1. Ba4Te3Br2 (C2/m): r2SCAN+rVV10 Br 4p PDOS per atom integrated over occupied states 5.8, occupied Br 4p band center relative to the valence band maximum -2.94 eV
2. Cu2EuCa2O4Cl2 (I4/mmm, #139): r2SCAN+U dNN(Cu–O) 1.96 Å, dNN(Ca–O) 2.51 Å, dNN(Eu–O) 2.53 Å, dNN(Cu–Cl) 2.74 Å